Q: What does PBEsol on HSE06 geometries give for Cu on Si's site in zinc-blende SiGe (F-43m) (an ordered alloy, charge -2, spin 1/2, about Cs symmetry, nucleus: Si with 4 Ge at 2.39 to 2.41 Å, 5.96 Å from the atom with the most spin)?
A: The Voronoi spin population of the atom is 0.011 electrons.

Task: estimate the RPBE on PBEsol geometries result for V on Ru's site at the prismatic ⟨a⟩ edge dislocation in Ru (P63/mmc) (Burgers vector 1/3⟨11-20⟩, line along [0001], glide plane (1-100), one defect per 8.5 Å of line) (remark: the same calculation in r2SCAN missed its lab check in other metals).
Answer: defect–dislocation interaction energy, with attraction counted as positive 0.47 eV

Q: What does DFT (r2SCAN) give for Al_{i} in cubic Al3Li (Pm-3m, cubic) (remark: not checked against measurements; its lowest form is Al on Li's site plus Li interstitial)?
A: The activation volume for migration is 29.6 Å3 and the magnitude of the imaginary frequency at the saddle point is 0.1 THz.

Task: estimate the HSE06 on r2SCAN geometries result for an O atom (bonded to 1 In, 1 Ga and 1 Zn; 3.19 Å from the defect) at an O vacancy holding one H (charge -1; as H on metal; the missing O was bonded to 1 Ga and 2 Zn; nearest metals Zn at 1.3 Å, Zn at 1.6 Å, Ga at 1.7 Å, In at 3.1 Å and Zn at 3.5 Å) in low-density a-InGaZnO4 (ρ = 5.24 g/cm³) (remark: such values missed their lab check; a learned potential made the glass; metals trap two of the electrons, and in HSE06 such forms are almost never as stable as charge +1).
Answer: electric quadrupole coupling constant C_Q of the O-17 nucleus 5.06 MHz